DFT results

tetragonal CaTiO3 (P4/mbm) was studied in DFT-PBEsol, where its onset of strong absorption (10 per μm) equals 2.671 eV, its reflectance at 589 nm equals 23.36 %, its refractive index at 589 nm equals 2.871, its extinction coefficient at 589 nm equals 0.005, its refractive index at 193 nm equals 2.155 and its extinction coefficient at 193 nm equals 0.987. In experiments on CaTiO3 (perovskite, orthorhombic, Pnma), the refractive index is 2.3 (single crystal, at 589 nm, mean of the principal indices).
cubic Sn3P4 (P-43m) was studied in DD-RSH-CAM, where its onset of strong absorption (10 per μm) equals 2.013 eV, its reflectance at 589 nm equals 39.24 %, its refractive index at 589 nm equals 4.264, its extinction coefficient at 589 nm equals 0.600, its refractive index at 193 nm equals 1.355 and its extinction coefficient at 193 nm equals 2.568.
Within DFT-HSE06, BaLi2SiS3Se (P1) is found to have an onset of strong absorption (10 per μm) of 4.879 eV, a reflectance at 589 nm of 14.06 %, a refractive index at 589 nm of 2.200, an extinction coefficient at 589 nm of 0.000, a refractive index at 193 nm of 2.747 and an extinction coefficient at 193 nm of 1.405.
Within DFT-HSE06, orthorhombic Mg4SSe2Te (Aem2) is found to have an onset of strong absorption (10 per μm) of 4.703 eV, a reflectance at 589 nm of 13.76 %, a refractive index at 589 nm of 2.179, an extinction coefficient at 589 nm of 0.000, a refractive index at 193 nm of 2.572 and an extinction coefficient at 193 nm of 1.770.
rhombohedral LiCa2AgCl6 (R3) (at 2 GPa) was studied in DFT-PBEsol, where its onset of strong absorption (10 per μm) equals 4.973 eV, its reflectance at 589 nm equals 10.43 %, its refractive index at 589 nm equals 1.954, its extinction coefficient at 589 nm equals 0.000, its refractive index at 193 nm equals 2.518 and its extinction coefficient at 193 nm equals 0.743.
Within r2SCAN+D3(BJ), triclinic Se (P-1) (at 1 GPa) is found to have an onset of strong absorption (10 per μm) of 1.850 eV, a reflectance at 589 nm of 34.64 %, a refractive index at 589 nm of 3.644, an extinction coefficient at 589 nm of 0.857, a refractive index at 193 nm of 1.728 and an extinction coefficient at 193 nm of 1.178. When Se (amorphous, glassy) at ambient pressure is measured, the refractive index is 2.78 (at 589.3 nm).
tetragonal Sr2CrTaO6 (P4/mcc) was studied in evGW0@r2SCAN (remark: not the ground state), where its onset of strong absorption (10 per μm) equals 4.677 eV, its reflectance at 589 nm equals 13.05 %, its refractive index at 589 nm equals 2.131, its extinction coefficient at 589 nm equals 0.000, its refractive index at 193 nm equals 2.500 and its extinction coefficient at 193 nm equals 0.639.
rhombohedral YLuC3N6 (R3) (on the lattice of LuScC3N6) was studied in DFT-HSE06, where its onset of strong absorption (10 per μm) equals 5.146 eV, its reflectance at 589 nm equals 10.30 %, its refractive index at 589 nm equals 1.945, its extinction coefficient at 589 nm equals 0.000, its refractive index at 193 nm equals 2.127 and its extinction coefficient at 193 nm equals 0.860.
monoclinic Cu2GeS3 (Cc) was studied in DFT-HSE06, where its onset of strong absorption (10 per μm) equals 1.778 eV, its reflectance at 589 nm equals 32.59 %, its refractive index at 589 nm equals 3.394, its extinction coefficient at 589 nm equals 0.912, its refractive index at 193 nm equals 2.401 and its extinction coefficient at 193 nm equals 1.573.
2H-WTe2 was studied in LAK, where its onset of strong absorption (10 per μm) equals 1.517 eV, its reflectance at 589 nm equals 40.60 %, its refractive index at 589 nm equals 4.239, its extinction coefficient at 589 nm equals 1.048, its refractive index at 193 nm equals 1.429 and its extinction coefficient at 193 nm equals 2.230.
Within DFT-PBEsol, orthorhombic SrSnO3 (Imma) (+2% biaxial strain in the (100) plane) is found to have an onset of strong absorption (10 per μm) of 2.890 eV, a reflectance at 589 nm of 17.20 %, a refractive index at 589 nm of 2.412, an extinction coefficient at 589 nm of 0.094, a refractive index at 193 nm of 2.363 and an extinction coefficient at 193 nm of 0.735.
Within LAK, tetragonal CrSn2O6 (P4_2/mnm) is found to have an onset of strong absorption (10 per μm) of 1.418 eV, a reflectance at 589 nm of 9.880 %, a refractive index at 589 nm of 1.850, an extinction coefficient at 589 nm of 0.299, a refractive index at 193 nm of 1.805 and an extinction coefficient at 193 nm of 1.086.
Within GW (G0W0@HSE06), rhombohedral CaBi2GeO6 (R3) (on the lattice of CaBi2NbO6) is found to have an onset of strong absorption (10 per μm) of 4.327 eV, a reflectance at 589 nm of 15.48 %, a refractive index at 589 nm of 2.297, an extinction coefficient at 589 nm of 0.000, a refractive index at 193 nm of 2.387 and an extinction coefficient at 193 nm of 1.591.
Within r2SCAN+D3(BJ), monoclinic RuO4 (C2/c) (+0.75% uniaxial strain along [100]) is found to have an onset of strong absorption (10 per μm) of 2.809 eV, a reflectance at 589 nm of 23.09 %, a refractive index at 589 nm of 2.850, an extinction coefficient at 589 nm of 0.000, a refractive index at 193 nm of 1.762 and an extinction coefficient at 193 nm of 1.461.
Mg2InSbO6 (R3) (+2% uniaxial strain along [0001]) was studied in DFT-r2SCAN, where its onset of strong absorption (10 per μm) equals 4.077 eV, its reflectance at 589 nm equals 10.43 %, its refractive index at 589 nm equals 1.954, its extinction coefficient at 589 nm equals 0.000, its refractive index at 193 nm equals 2.024 and its extinction coefficient at 193 nm equals 0.564.
monoclinic MgK2SiTeSe3 (Cm) (on the lattice of MgTl2SiTeSe3) was studied in DFT-HSE06, where its onset of strong absorption (10 per μm) equals 3.962 eV, its reflectance at 589 nm equals 17.83 %, its refractive index at 589 nm equals 2.462, its extinction coefficient at 589 nm equals 0.000, its refractive index at 193 nm equals 2.404 and its extinction coefficient at 193 nm equals 1.869.